Computed values

[r2SCAN meta-GGA] LaLiMg2 (#225): formation energy per atom = -0.03 eV per atom
[DFT (PBEsol)] TiNbCCl2 (P3m1), wavelength: 633, thickness: 10: smallest principal plasma frequency ħω_p = 0.29 eV, reflectance R at λ = 633 nm = 37 %, plasmonic FOM (−Re ε/Im ε) at 633 nm = 0.00, CIE L* = 64, CIELAB a* = 2, b* (yellowness/blueness) = 5
[r2SCAN meta-GGA] As3Ba2CuMn2 (#194): largest local moment = 4.09 μB, magnetization = 0.00 T, E(lowest non-FM order) − E(FM) = -262 meV per magnetic atom
[Boltzmann equation in PET-MAD (on a structure that the potential relaxed and DFT didn't)] PtGeTe (P213), temperature: 300: direction-averaged lattice thermal conductivity at 300 K from the phonon BTE with a machine-learning interatomic potential = 16.10 W m-1 K-1, phonon thermal conductivity in the direction of highest conductivity at 300 K from Boltzmann transport calculations with an ML potential = 16.10 W m-1 K-1, smallest eigenvalue of κ_lat (ML potential, phonon BTE, T = 300 K) = 16.1 W m-1 K-1, ratio of largest to smallest principal lattice thermal conductivity at 300 K from the phonon Boltzmann equation with a machine-learnt potential = 1.00, Tr(κL)/3 of the isotope-pure crystal at 300 K from the phonon Boltzmann equation with an ML interatomic potential = 16.50 W m-1 K-1, mean ratio of phonon linewidth to phonon frequency at 300 K from the Boltzmann equation with MLIP force constants = 0.3 %